At the optB86b-vdW level, the ML SnSe2/ML In2Te3 vdW heterostructure (In2Te3 in the polar α-In2Se3 phase) (2×2 on √3×√3 cells, rotated by 30°, the polar layer strained to fit, the polar layer's dipole away from SnSe2, which lies on its sixfold side) (remark: not checked against measurements) shows a conduction band offset (SnSe2's edge minus the polar layer's) of -0.131 eV and a conduction band edge of SnSe2 relative to the vacuum below the polar layer of -4.499 eV.